First-principles data

Formula, System, Functional, Remark, Result
O vacancy near the monoclinic-HfO2(001)/amorphous-SiO2 interface, "0.2 Å into the monoclinic HfO2 from interface 1, total charge 0, reaction: the O vacancy + H2 → 2 H on its cations", RPBE + transition-state theory with a kT/h prefactor, one path at one site in one model; not checked against measurements, "order of magnitude, log10(k/s⁻¹), of the forward rate with zero-point vibrational energy correction at 125 °C -1.1; order of magnitude, log10(k/s⁻¹), of the forward rate with zero-point vibrational energy correction at 400 °C 4.9; log10 k_r (s⁻¹, ZPE-corrected, T = 125 °C) -4.3; log10 k_r (s⁻¹, ZPE-corrected, T = 400 °C) 3.0"
amorphous InGaZnO4 generated with a cooling rate of 270 K/ps, "In atom (bonded to 5 O; 3.67 Å from the defect) at interstitial H (charge -1; as H on metal; nearest metals Zn at 1.7 Å, In at 1.8 Å, Zn at 2.9 Å, Ga at 3.2 Å and In at 3.4 Å)", LAK on r²SCAN geometries, "such values missed their lab check, which had only other elements; a learned potential made the glass; usually not the lowest form at this charge; includes a lasting rearrangement of the glass", quadrupole coupling constant C_Q of ¹¹⁵In 273 MHz
unimolecular decomposition Si(O)HBr⁻ → O⁻ + SiHBr in vacuum, -, ωB97M-V//ωB97X-D3(BJ), not checked against measurements, D(0 K) 5.79 eV
(2×2)-O_fcc/Ir(111) at θ_O = 0.25, "surface Ir atom (bonded to 9 Ir, and to S of the adsorbate; 1.2 Å below the adsorbate-free surface's top heavy atom) beside intact adsorbed H2S, at a coverage of 0.98/nm²", r²SCAN ΔSCF on r²SCAN+rVV10 geometries, -, Ir 4f7/2 core-electron binding energy (CEBE) from E_F on a scale anchored to one measured line 60.52 eV; Ir 4f7/2 binding energy shift relative to the substrate peak -0.29 eV; initial-state contribution to the substrate-referenced iridium 4f7/2 binding-energy shift -0.45 eV; core-hole screening contribution to the Ir 4f7/2 BE shift relative to the substrate signal 0.16 eV